Ta3Sn (#223), -1.5% uniaxial strain along [111] | PBEsol | density of states within about 0.2 eV of the Fermi level 1.115 states/eV per atom
TaVNi6 (#65), +1% uniaxial strain along [100] | MN15-L | density of states within about 0.2 eV of the Fermi level 0.490 states/eV per atom
Sc6O (#162), -3% uniaxial strain along [0001] | PBEsol | density of states within about 0.2 eV of the Fermi level 1.390 states/eV per atom | energy relative to the unstrained cell 6.645 meV/atom | uniaxial stress, positive in tension -3.642 GPa
B2 CoGa, +3% biaxial strain in the (111) plane, other dimensions held | r2SCAN | density of states within about 0.2 eV of the Fermi level 0.693 states/eV per atom | mean Fermi velocity 2.451 10⁵ m/s | energy relative to the unstrained cell 28.78 meV/atom | mean in-plane stress, positive in tension 12.28 GPa
MgRh2In (#225) | PBEsol | density of states within about 0.2 eV of the Fermi level 0.333 states/eV per atom | mean Fermi velocity 6.887 10⁵ m/s
PdNi3Si4 (#38) | vdW-DF-cx | density of states within about 0.2 eV of the Fermi level 0.277 states/eV per atom
Ti3Zn (#194) | HSE12s | density of states within about 0.2 eV of the Fermi level 1.039 states/eV per atom
BaMgInSn2 (#119) | LDA | density of states within about 0.2 eV of the Fermi level 0.346 states/eV per atom
ordered Mo0.625W0.375 (#123), on the lattice of Ta5W3 | PBEsol | density of states within about 0.2 eV of the Fermi level 0.538 states/eV per atom
PtPdGe4 (#123), on the lattice of PtPdSn4 | r2SCAN | density of states within about 0.2 eV of the Fermi level 0.537 states/eV per atom
ordered Mo0.125W0.875 (#123) | SCAN+rVV10 (remark: doubtful) | density of states within about 0.2 eV of the Fermi level 0.468 states/eV per atom
C54 TiSi2 (Fddd), +2% biaxial strain in the (010) plane | LDA | density of states within about 0.2 eV of the Fermi level 0.381 states/eV per atom | energy relative to the unstrained cell 15.07 meV/atom | mean in-plane stress, positive in tension 8.599 GPa
Hf3NbCN3 (#221) | r2SCAN | density of states within about 0.2 eV of the Fermi level 0.328 states/eV per atom
TaW (#35) | r2SCAN | density of states within about 0.2 eV of the Fermi level 0.721 states/eV per atom | Drude plasma energy (mean over directions) 6.992 eV | resistivity times mean free path, ρλ (mean over directions) 7.415 10⁻¹⁶ Ω m²
Y2ZrNiCu2Al3 (Amm2) | r2SCAN | density of states within about 0.2 eV of the Fermi level 0.723 states/eV per atom
AgMnSe2 (I-42d) | PBEsol+SOC (remark: not the ground state) | density of states within about 0.2 eV of the Fermi level 0.900 states/eV per atom | largest spin moment on one atom 3.691 μB | largest orbital moment on one atom, in size 0.028 μB
ZnLaSn (#129) | r2SCAN-L | density of states within about 0.2 eV of the Fermi level 0.566 states/eV per atom
Cu3Al (#71), on the lattice of Au3Al | HISS | density of states within about 0.2 eV of the Fermi level 0.268 states/eV per atom | mean Fermi velocity 11.01 10⁵ m/s
ScCuZn2 (#225) | HSE06 | density of states within about 0.2 eV of the Fermi level 0.300 states/eV per atom | mean Fermi velocity 6.860 10⁵ m/s
V2MoRu (Fm-3m) | r2SCAN+SOC | density of states within about 0.2 eV of the Fermi level 0.419 states/eV per atom
BaCuAlSi2 (I-4m2), +1.6% uniaxial strain along [001], other dimensions held | HSE06 | density of states within about 0.2 eV of the Fermi level 0.159 states/eV per atom | energy relative to the unstrained cell 1.855 meV/atom | uniaxial stress, positive in tension 1.841 GPa
YNiSi (#194) | r2SCAN | density of states within about 0.2 eV of the Fermi level 0.849 states/eV per atom | shear modulus (Hill average) 44.81 GPa | Young's modulus (Hill average) 118.8 GPa | elastic constant C11 189.7 GPa | elastic constant C12 102.7 GPa | elastic constant C13 85.28 GPa
Ga2Al2N3P (P3m1), +0.8% biaxial strain in the (0001) plane | rev-vdW-DF2 | density of states within about 0.2 eV of the Fermi level 0.048 states/eV per atom | energy relative to the unstrained cell 1.620 meV/atom | mean in-plane stress, positive in tension 2.397 GPa
HfZrCGe (#187) | PBEsol | density of states within about 0.2 eV of the Fermi level 0.341 states/eV per atom | shear modulus (Hill average) 98.30 GPa | Young's modulus (Hill average) 244.9 GPa | elastic constant C11 276.6 GPa | elastic constant C12 86.80 GPa | elastic constant C13 110.6 GPa
NiAuAgIn (#119) | LDA | density of states within about 0.2 eV of the Fermi level 0.493 states/eV per atom | mean Fermi velocity 6.757 10⁵ m/s
IrSnSe4 (C2/m) | r2SCAN+D3(BJ) | density of states within about 0.2 eV of the Fermi level 0.625 states/eV per atom
In3NAs2 (#156), +2% biaxial strain in the (10-10) plane, other dimensions held | LDA | density of states within about 0.2 eV of the Fermi level 0.142 states/eV per atom | energy relative to the unstrained cell 9.361 meV/atom | mean in-plane stress, positive in tension 3.085 GPa
BaAg2Ge2 (#139) | r2SCAN-L | density of states within about 0.2 eV of the Fermi level 0.380 states/eV per atom
TiAuAl (#194) | TPSS | density of states within about 0.2 eV of the Fermi level 0.916 states/eV per atom
Mg2Mn2Ti (#139) | PBEsol (remark: doubtful) | density of states within about 0.2 eV of the Fermi level 0.715 states/eV per atom | spin polarisation near the Fermi level -45.88 % | shear modulus (Hill average) 54.05 GPa | Young's modulus (Hill average) 130.6 GPa | elastic constant C11 156.2 GPa | elastic constant C12 44.30 GPa
A15 Cr3Si, -3.6% biaxial strain in the (110) plane | LDA | density of states within about 0.2 eV of the Fermi level 0.610 states/eV per atom | energy relative to the unstrained cell 53.74 meV/atom | mean in-plane stress, positive in tension -22.85 GPa
Zr2SSeTe2 (P3m1) | rVV10 | density of states within about 0.2 eV of the Fermi level 0.498 states/eV per atom | shear modulus (Hill average) 6.88 GPa | Young's modulus (Hill average) 19.33 GPa | elastic constant C11 63.84 GPa | elastic constant C12 47.07 GPa | elastic constant C13 17.10 GPa